optB88-vdW gives body-centered cubic gold a ⟨vF⟩ of 14.44 10⁵ m/s, an elastic stiffness c11 of 160.0 GPa, an elastic stiffness c12 of 163.4 GPa and an elastic stiffness c44 of 79.63 GPa.